Simulation summary

crystal & space group & theory & remark & result \\
\hline
BeZn3Te4 & #156 & PET-OMat-S (machine-learned potential) & - & lowest q = 0 optical phonon frequency ν_opt (minus sign if imaginary) 33.15 1/cm \\
ZrPt7Si8 & #6 & MACE-MPA-0 (machine-learned potential) & without LO-TO splitting & highest phonon wavenumber at q = 0 (without LO–TO splitting) 375 1/cm \\